Computed values

| formula | case | method | remark | segregation energy from a substitutional site in bulk Al (negative if bound) (most stable site) [eV] |
|---|---|---|---|---|
| Mg at the Σ11 (113)[1-10] symmetric tilt grain boundary of fcc Al | 0.93 nm² per solute atom | DFT-PBEsol | the same calculation in r2SCAN missed its lab check | -0.12 |